compound; space group; case; method; remark; result
(101)-oriented Zr2Au surface; I4/mmm, tetragonal; Zr-terminated, with Zr beneath and, on the other side, Au-terminated, with Zr beneath; r2SCAN meta-GGA; -; "average surface energy 1.93 J/m²; directionally averaged mean tensile surface stress f 2.0 N/m"
SrHf0.25Ru0.75O3; I4/mcm, tetragonal; statistically disordered mixed crystal; r2SCAN meta-GGA; The cell didn't keep the structure that is given, since the atoms of one kind of site moved 0.23 Å together, so its values are those of a distorted form; cell volume per atom 12.5 Å³/atom
CsSeCN; Pnma, orthorhombic; H interstitial defect; HSE06 hybrid DFT; -; "(+/0) charge transition level above the VBM 2.12 eV; (+/0) charge transition level below the CBM 2.81 eV; (0/-) charge transition level above the VBM 2.31 eV; (0/-) charge transition level below the CBM 2.62 eV"
Zr3TiO8; I-42m, tetragonal; Ti-on-Zr antisite defect, Wyckoff position 4d (0, 0.5, 0.25), growth conditions most favorable for the defect; r²SCAN with HSE06 band edges; further charges may be stable; "E_form at the VBM (q = +3) -2.30 eV; E_form at the VBM (q = +2) -1.48 eV; E_form at the VBM (q = 0) 0.32 eV; E_form at the VBM (q = -1) 4.57 eV"
(110)-oriented SrPtSi surface; P2_13, cubic; Sr-terminated, with SrPtSi beneath; r2SCAN meta-GGA; -; WF 2.48 eV
diopside (CaMgSi2O6); C2/c; Al on Si's site; r²SCAN with HSE06 band edges; -; "(0/-) charge transition level above the VBM 1.51 eV; (0/-) charge transition level below the CBM 5.49 eV"
Rb2NaMoF6; Fm-3m; (100) surface, ending in half a plane of Rb over F; r²SCAN+U; -; surface relaxation Δz of the outer Rb atoms (relative to the slab center, outward positive) -0.21 Å
θ-Al2O3; -; Hf atom occupying an Al lattice site next to a Hf atom occupying an Al lattice site; HSE06 hybrid DFT; "the host may rearrange around Hf_Al–Hf_Al(-1); the host may rearrange around Hf_Al–Hf_Al(-2)"; "(-/2-) charge transition level above the VBM 6.01 eV; (-/2-) charge transition level below the CBM 0.56 eV"